DFT results

When the point defect Nb(Ta) in orthorhombic silver tantalum sulfide (AgTaS3) (#63) (1 in every 6 substituted) is calculated with r2SCAN meta-GGA, the average DOS within approximately ±0.4 eV of the Fermi level is 0.045 states/eV per atom.
When the (100) surface of Ru3RhCo2Al6 (P2/m) (12.4 Å film) is calculated with DFT (PBE), the average DOS within approximately ±0.2 eV of the Fermi level is 0.708 states/eV per atom.
We ran DFT (PBEsol) on the point defect Ti(Nb) in rhombohedral ordered LiTa0.5Nb0.5O3 (#146) (1 in every 4 substituted) and found that its ΔE_sub is 1.85 eV.
When the point defect Mo(Ti) in trigonal Ti2HfCN2 (#164) (1 in every 8 substituted) is calculated with r2SCAN meta-GGA, the ΔE_sub is 2.36 eV.